First-principles data

LiPb2SbS4 (Imma) / r2SCAN / reflectance at a wavelength of 450 nm 46 % / reflectance at a wavelength of 550 nm 49 % / reflectance at a wavelength of 633 nm 46 % / reflectance at a wavelength of 650 nm 46 %
La4SbTe7 (P-4m2, #115) / r²SCAN+rVV10 / reflectance at a wavelength of 450 nm 34 % / reflectance at a wavelength of 550 nm 28 % / reflectance at a wavelength of 633 nm 25 % / reflectance at a wavelength of 650 nm 25 %
La2TiIr3P4 (P-4m2) / r2SCAN / reflectance at a wavelength of 450 nm 43 % / reflectance at a wavelength of 550 nm 45 % / reflectance at a wavelength of 633 nm 40 % / reflectance at a wavelength of 650 nm 40 %
Pd2GaAl (P21) / r2SCAN / reflectance at a wavelength of 450 nm 51 % / reflectance at a wavelength of 550 nm 55 % / reflectance at a wavelength of 633 nm 52 % / reflectance at a wavelength of 650 nm 52 %
Ba2Pd4SnGe3 (P-4m2) / r2SCAN / reflectance at a wavelength of 450 nm 36 % / reflectance at a wavelength of 550 nm 64 % / reflectance at a wavelength of 633 nm 68 % / reflectance at a wavelength of 650 nm 68 %
In6SnBi (P4/mmm, #123) / r2SCAN / reflectance at a wavelength of 450 nm 84 % / reflectance at a wavelength of 550 nm 85 % / reflectance at a wavelength of 633 nm 84 % / reflectance at a wavelength of 650 nm 84 %
CaRh3B2 (P6/mmm, #191) / r2SCAN / reflectance at a wavelength of 450 nm 39 % / reflectance at a wavelength of 550 nm 50 % / reflectance at a wavelength of 633 nm 51 % / reflectance at a wavelength of 650 nm 52 %
RbZr2Se6 (Immm, #71) / r²SCAN+rVV10 / reflectance at a wavelength of 450 nm 26 % / reflectance at a wavelength of 550 nm 36 % / reflectance at a wavelength of 633 nm 38 % / reflectance at a wavelength of 650 nm 39 %
Mo12Ge3Si (Pmmm) / r2SCAN / reflectance at a wavelength of 450 nm 60 % / reflectance at a wavelength of 550 nm 58 % / reflectance at a wavelength of 633 nm 58 % / reflectance at a wavelength of 650 nm 58 %
Y3Pd2Zn9 (Immm) / r2SCAN / reflectance at a wavelength of 450 nm 56 % / reflectance at a wavelength of 550 nm 61 % / reflectance at a wavelength of 633 nm 70 % / reflectance at a wavelength of 650 nm 70 %
CuZnSn (F-43m, #216) / r2SCAN / reflectance at a wavelength of 450 nm 78 % / reflectance at a wavelength of 550 nm 59 % / reflectance at a wavelength of 633 nm 46 % / reflectance at a wavelength of 650 nm 49 %
La2Pt4ZnAs3 (P-4m2, #115) / r2SCAN / reflectance at a wavelength of 450 nm 45 % / reflectance at a wavelength of 550 nm 46 % / reflectance at a wavelength of 633 nm 47 % / reflectance at a wavelength of 650 nm 47 %
LaHfPt2Al (I-4m2, #119) / r2SCAN / reflectance at a wavelength of 450 nm 42 % / reflectance at a wavelength of 550 nm 50 % / reflectance at a wavelength of 633 nm 54 % / reflectance at a wavelength of 650 nm 58 %
LaY3Pd12 (P4/mmm, #123) / r2SCAN / reflectance at a wavelength of 450 nm 57 % / reflectance at a wavelength of 550 nm 50 % / reflectance at a wavelength of 633 nm 43 % / reflectance at a wavelength of 650 nm 42 %
Ca3RhN3 (Cmcm, #63) / r2SCAN / reflectance at a wavelength of 450 nm 32 % / reflectance at a wavelength of 550 nm 26 % / reflectance at a wavelength of 633 nm 26 % / reflectance at a wavelength of 650 nm 27 %
Sr2Ca3Mg (Cmmm, #65) / r2SCAN / reflectance at a wavelength of 450 nm 59 % / reflectance at a wavelength of 550 nm 69 % / reflectance at a wavelength of 633 nm 75 % / reflectance at a wavelength of 650 nm 75 %
Y2NiAuAl6 (P4mm) / r2SCAN / reflectance at a wavelength of 450 nm 55 % / reflectance at a wavelength of 550 nm 57 % / reflectance at a wavelength of 633 nm 57 % / reflectance at a wavelength of 650 nm 58 %
Pd3AgHg2 (Cmmm, #65) / r2SCAN / reflectance at a wavelength of 450 nm 52 % / reflectance at a wavelength of 550 nm 54 % / reflectance at a wavelength of 633 nm 58 % / reflectance at a wavelength of 650 nm 59 %
Mg3Pd2Sn3 (Cmcm, #63) / r2SCAN / reflectance at a wavelength of 450 nm 58 % / reflectance at a wavelength of 550 nm 57 % / reflectance at a wavelength of 633 nm 61 % / reflectance at a wavelength of 650 nm 61 %
Ba2Ir4In13 (Cmc2_1, #36) / r2SCAN / reflectance at a wavelength of 450 nm 50 % / reflectance at a wavelength of 550 nm 52 % / reflectance at a wavelength of 633 nm 53 % / reflectance at a wavelength of 650 nm 54 %
CaSc2Zr3N6 (C2/m, #12) / r2SCAN / reflectance at a wavelength of 450 nm 20 % / reflectance at a wavelength of 550 nm 6 % / reflectance at a wavelength of 633 nm 18 % / reflectance at a wavelength of 650 nm 34 %
BaNi3As3 (Pm-3n, #223) / r2SCAN / reflectance at a wavelength of 450 nm 49 % / reflectance at a wavelength of 550 nm 65 % / reflectance at a wavelength of 633 nm 70 % / reflectance at a wavelength of 650 nm 72 %
V5Ru4Rh (P4/mmm, #123) / r2SCAN / reflectance at a wavelength of 450 nm 60 % / reflectance at a wavelength of 550 nm 56 % / reflectance at a wavelength of 633 nm 60 % / reflectance at a wavelength of 650 nm 60 %
HfNi3 (P6_3/mmc, #194) / r2SCAN / reflectance at a wavelength of 450 nm 60 % / reflectance at a wavelength of 550 nm 58 % / reflectance at a wavelength of 633 nm 60 % / reflectance at a wavelength of 650 nm 60 %
Rb2TlTeSe (P21/m) / r²SCAN+rVV10 / reflectance at a wavelength of 450 nm 23 % / reflectance at a wavelength of 550 nm 17 % / reflectance at a wavelength of 633 nm 16 % / reflectance at a wavelength of 650 nm 15 %
Lu3Ni8Al (P63/mmc) / r2SCAN / reflectance at a wavelength of 450 nm 54 % / reflectance at a wavelength of 550 nm 60 % / reflectance at a wavelength of 633 nm 61 % / reflectance at a wavelength of 650 nm 61 %
NpNi2Ge2 (I4/mmm, #139) / r2SCAN / reflectance at a wavelength of 450 nm 39 % / reflectance at a wavelength of 550 nm 42 % / reflectance at a wavelength of 633 nm 46 % / reflectance at a wavelength of 650 nm 47 %
Y2Ni2Si3 (Cmcm, #63) / r2SCAN / reflectance at a wavelength of 450 nm 44 % / reflectance at a wavelength of 550 nm 50 % / reflectance at a wavelength of 633 nm 50 % / reflectance at a wavelength of 650 nm 51 %
MgV2Ni9 (P4/mmm) / r2SCAN / reflectance at a wavelength of 450 nm 69 % / reflectance at a wavelength of 550 nm 70 % / reflectance at a wavelength of 633 nm 70 % / reflectance at a wavelength of 650 nm 70 %
Zr6CON2 (R3, #146) / r2SCAN / reflectance at a wavelength of 450 nm 39 % / reflectance at a wavelength of 550 nm 40 % / reflectance at a wavelength of 633 nm 46 % / reflectance at a wavelength of 650 nm 46 %
ZrNi2Zn (P6_3/mmc, #194) / r2SCAN / reflectance at a wavelength of 450 nm 47 % / reflectance at a wavelength of 550 nm 49 % / reflectance at a wavelength of 633 nm 55 % / reflectance at a wavelength of 650 nm 56 %
Ta4NiAl (P4/mcc, #124) / r2SCAN / reflectance at a wavelength of 450 nm 51 % / reflectance at a wavelength of 550 nm 54 % / reflectance at a wavelength of 633 nm 58 % / reflectance at a wavelength of 650 nm 59 %